Calculated properties

Formula; Space group; System; Method; Remark; Result
Si(001) 2x1 (rest of the surface covered with H); -; reaction GeH3SiH3(g) → GeH2SiH3* + H* (dissociative adsorption) at the two atoms of one dimer (bare Si and bare Si), 2.36 nm² cell; r2SCAN+rVV10; this method missed its lab check on barriers; "reaction barrier with respect to the adsorbed initial state 0.21 eV; barrier height measured from the separated reactants -0.31 eV; reverse barrier 2.39 eV; overall E_a (max. rise from any state to a later state) 0.21 eV"
chlorine-doped CdTe (F-43m) with a dopant concentration of 9.0×10²⁰ atoms/cm³ (6.25% of the tellurium replaced); -; periodic array of neutral dopants, at the undoped r2SCAN+rVV10 lattice, no spin-orbit coupling; r2SCAN; "not checked against measurements; the Fermi level is uncertain; the sampled k-points may miss some valleys"; Fermi level position with respect to the conduction band edge (E_F − E_c) 1.103 eV
thermal ALD of W on W(110) from WBr5, then B2H6; -; doses: 10 Pa for 2 s then 100 Pa for 10 s, with 5 s purges; a mean-field microkinetic model on RPBE//rev-vdW-DF2 (worse than guessing on published processes); "this model missed its lab check; no growth of W; that may be false, as this functional puts deposition too far uphill"; net areal density of W atoms added per cycle at 100 °C 0.00 atoms/nm²
pristine (0001) facet of β-phase Si3N4; -; "Si atom (bonded to 3 Cl and Si, and to N of the surface; one of 2 alike) of intact adsorbed Si2Cl6, coverage 0.67 per nm²"; HSE06 ΔSCF on r2SCAN+rVV10 geometries; "not checked against measurements; the surface is metastable, as it has a lower form; partly dissociated, with a bond stretched by over 18%; at best metastable, as a reacted form is lower"; Si 2p3/2 XPS chemical shift referenced to the Si atom bonded to Si and 3 Cl in the free Si2Cl6 molecule -1.42 eV
Ir(MeCp)(cod) adsorbed on Ir(211) precovered with 1.1 (MeCp) per nm²; -; 1.82 nm² cell, cod: 1,5-cyclooctadiene; RPBE//rev-vdW-DF2; "the same calculation in rev-vdW-DF2 missed its lab check on clean surfaces; an adsorbate's ring lies on the surface, and has nearly left its metal; it binds differently on the clean surface"; change in adsorption energy relative to the clean surface (positive = weaker binding) 0.82 eV
α-quartz SiO2(10-10) with 7.6 vicinal silanols per nm²; -; "etch step (*O)SiF3 + HCl(g) → *OH + SiClF3(g) (HCl breaking the last Si-O back bond; once the site has reacted with 2 HF), 1.31 nm² cell"; rev-vdW-DF2//r2SCAN+rVV10; "r2SCAN+rVV10 missed its lab check on barriers; a higher saddle may lie on the way"; "activation energy E_a with respect to the adsorbed reactant state 1.37 eV; energy of the transition state with respect to the infinitely separated reactants 0.98 eV; backward barrier from the surface-bound products 1.00 eV"
H/Cu(111) at a coverage of 18.2 atoms/nm²; -; recoil ejection of Cu from the surface, kick along the outward normal to the Cu atom, which has 9 Cu-Cu and 3 Cu-H bonds to the surface and lies 0.85 Å below the highest atom, 0.66 nm² cell at 0 K, one trajectory after a recoil of 5.688 eV; r2SCAN molecular dynamics; -; "highest force resisting the escape of Cu from the surface 2.51 eV/Å; upward displacement of the Cu atom at maximum force 2.42 Å; polar emission angle as the Cu comes clear of the surface 0 deg; in-plane E_k of the Cu recoil as it escapes the surface 0.00 eV; kinetic energy of the substrate when Cu clears the surface 0.18 eV; maximum substrate atom displacement at the moment of Cu escape 0.20 Å"
a P vacancy with added H near the interface of Al2O3 on In-terminated InP(001); -; 2.0 Å into the InP from interface 1, the upper cation-terminated (001) face of InP against Al2O3; TASK; "one site in one model; shallow levels aren't counted; the passivant doesn't stay bonded at the defect; includes a wider rearrangement of the stack; its depth differs with its charge"; "stable charge state q at E_F = E_V (InP) 2 e; stable charge state at the CBM of InP -2 e"
a Si dangling bond (backed by three O) near the interface of SiO2 on Si(001) (model 3); -; 3.6 Å into the amorphous SiO2 from interface 2, total charge 0, reaction: Si-H + HCl → Si-Cl + H2; HISS; "one path at one site in one model; not checked against measurements"; "forward reaction barrier 1.85 eV; reverse barrier 2.25 eV; reaction energy ΔE_r (E_FS − E_IS) -0.40 eV"
cubic magnesium oxide; No. 225; F_O-V_Mg associate, charge 0, spin 1/2, about C4v symmetry, nucleus: Mg with 6 O at 2.01 to 2.23 Å, 2.23 Å from the atom with the most spin; HSE06; "HSE06, which gave the structure, may spread the hole too far; the isotropic part lacks core polarization"; "principal value of A(²⁵Mg) with the lowest magnitude 3.89 MHz; intermediate-magnitude principal value of the ²⁵Mg hyperfine tensor 6.39 MHz; largest-magnitude principal value of the ²⁵Mg hyperfine tensor 6.39 MHz"
a-InGaZnO (In:Ga:Zn = 3:2:1); -; "Ga atom (neighbours O at 1.80, 1.89 and 1.90 Å; nearest metal Zn at 2.66 Å; 1.83 Å from the defect) with the most spin in its sphere at an O vacancy with one H 3.4 Å away (charge 0; as H on metal; the missing O was bonded to 1 Ga and 3 Zn; the metals nearest to the vacant site are Zn at 1.7 Å, Ga at 1.8 Å, Zn at 2.0 Å, In at 3.2 Å and Ga at 3.5 Å)"; HSE06 on r2SCAN geometries; "not checked against measurements; a learned potential made the glass; this method's Ga and In couplings were 30 to 70% too small in two measured radicals; the isotropic part lacks core polarization; this form is never the stable one in HSE06"; "isotropic hyperfine parameter for ⁶⁹Ga 1695 MHz; smallest-magnitude principal component of the ⁶⁹Ga HFC tensor 1616 MHz; ⁶⁹Ga hyperfine principal value (intermediate in magnitude) 1620 MHz; principal value of A(⁶⁹Ga) with the largest magnitude 1850 MHz"
m-HfO2(001), bare and reconstructed, then with O replaced by 2 Br at 2.8 per nm²; -; recoil ejection of HfBr2 from the surface, kick along the outward normal to the group HfBr2 as a whole with ligands that it shared with its neighbours, which has 3 Hf-O and 2 Br-Hf bonds to the surface and whose Hf lies 2.47 Å below the highest atom, 1.06 nm² cell at 0 K; r2SCAN molecular dynamics; "not checked against measurements; may be off, as the trajectory didn't conserve energy well"; outward E_kin of HfBr2O after escape (estimate for 11.77 eV recoil) 0.31 eV